Crystal  System  Method  Remark  log10 of the forward rate constant in s⁻¹ at 200 °C  log10 of the forward rate constant in s⁻¹ at 300 °C  log10 of the forward rate constant in s⁻¹ at 400 °C  log10(reaction probability per collision from the gas) at 300 °C, site blocking by the layer ignored
reaction Ru(dmbd)(CO)3* → Ru(CH3C(CH)C(CH2)CH3)(CO)3* + H* on Ru(0001) precovered with 3.8 NH per nm²  1.59 nm² cell, dmbd: 2,3-dimethylbutadiene  harmonic transition-state theory on rev-vdW-DF2  this method missed its lab check on clean surfaces' barriers; DFT didn't follow the whole path; may be too fast, as any rise to the separated fragments isn't counted  9.6  10.3  10.9  0.0